[r²SCAN+rVV10] indium(III) nitride(202̄1): surface energy = 1.92 J/m²
[DFT-r2SCAN] ScHf₄N₅(010) [Immm, no. 71]: surface energy = 1.66 J/m²
[r²SCAN+rVV10] BiSbS₃(301) [Pnma, no. 62]: surface energy = 0.34 J/m²
[DFT-r2SCAN] diplatinum silicide(101) [I4/mmm, no. 139]: surface energy = 1.40 J/m²
[DFT-r2SCAN] Na₇Sr₈Mn₈TlH₄₈(11̄0) [Imm2, no. 44] (remark: may be polar): surface energy = 0.40 J/m²
[DFT-r2SCAN] CaTa2O6 [Pm-3], (100) surface: surface energy = 1.28 J/m²
[RPBE] CuCd₂InSe₄(313̄) [Cm, no. 8]: surface energy = 0.18 J/m²
[DFT-r2SCAN] Nb₅Sn(010) [Cmmm, no. 65]: surface energy = 1.79 J/m²
[r²SCAN+rVV10] Zr7WN8 [Fm-3m], (100) surface: surface energy = 1.81 J/m²
[DFT-r2SCAN] Sc₄RhIn₃(211) [Im3̄m, no. 229]: surface energy = 1.12 J/m²
[r²SCAN+rVV10] arsenic(II) sulfide(001) [C2/c, no. 15]: surface energy = 0.17 J/m²
[DFT-r2SCAN] Zr₃Ti₂Ge₃(112̄2) [P6₃/mcm, no. 193]: surface energy = 1.97 J/m²
[DFT-r2SCAN] Pr₂AuP₃(112) [Pnma, no. 62] (remark: perhaps lowered by a distortion): surface energy = 0.92 J/m²
[DFT-r2SCAN] Sc₄P₃Te(0001) [P6₃/mmc, no. 194]: surface energy = 1.00 J/m²
[DFT-r2SCAN] Pd4GeSb [Pnma], (110) surface: surface energy = 1.03 J/m²
[DFT-r2SCAN] Ba3Pt4Bi4 [Immm], (015) surface: surface energy = 0.57 J/m²
[DFT-r2SCAN] ordered Mg₁.₅Cd₁.₅Rh(112̄1) [P6̄2m, no. 189]: surface energy = 1.05 J/m²
[DFT-r2SCAN] CoPt₄(107) [I4/mmm, no. 139]: surface energy = 1.82 J/m²
[DFT-r2SCAN] Mg4ZrN4 [P-1], (110) surface (remark: may be polar): surface energy = 1.50 J/m²
[r²SCAN+rVV10] Sb₄As₃(0001) [R3̄m, no. 166]: surface energy = 0.19 J/m²
[r²SCAN+rVV10] Gd₃Au₂In₃(202̄1) [P6̄2m, no. 189]: surface energy = 1.21 J/m²
[DFT-r2SCAN] Zr₄Fe₂N(110) [Fd3̄m, no. 227]: surface energy = 2.08 J/m²
[DFT-r2SCAN] GdLu₃O₆(011) [Ibca, no. 73]: surface energy = 1.40 J/m²
[DFT-r2SCAN] TbPd₂Sn(110) [Fm3̄m, no. 225]: surface energy = 1.04 J/m²